r2SCAN+rVV10//rev-vdW-DF2 predicts that the decomposition of adsorbed TaH2 to adsorbed TaH and adsorbed H on the nitrogen-terminated (10-11) face of ε-TaN (remark: the same calculation in rev-vdW-DF2 missed its lab check; no saddle, as the path falls straight to the products) has a proposed-path barrier height above the adsorbed initial state of 0.54 eV. CCSD(T)//PBE0-D3(BJ) gives the gas-phase reaction FeCpI(CO)2 → FeCp(CO)2 + I (remark: a large T1 diagnostic) a bond dissociation energy at 298 K (as an enthalpy) of 217.7 kJ/mol. r2SCAN + T-matrix and Boltzmann transport predicts that nickel replacing tin (NiSn) in rutile SnO2 (neutral, 1e20 defects/cm³, averaged over directions) (remark: this method missed its lab check) has a κL (300 K, defect mass perturbation only) of 42.9 W/(m·K) and a lattice thermal conductivity at room temperature with defect scattering from force-constant changes only of 40.4 W/(m·K). HSE06 on r2SCAN geometries gives an O atom (bonded to 2 In and 2 Zn; 3.82 Å from the defect) at interstitial H (charge -1; as H on metal; nearest metals Zn at 1.5 Å, Ga at 2.5 Å, Ga at 2.7 Å, In at 2.9 Å and Ga at 3.0 Å) in amorphous phase of InGaZnO4 (3 K/ps quench) (remark: such values missed their lab check; a learned potential made the glass; usually not the lowest form at this charge; includes a lasting rearrangement of the glass) a ¹⁷O NMR quadrupolar coupling parameter C_Q of -1.84 MHz.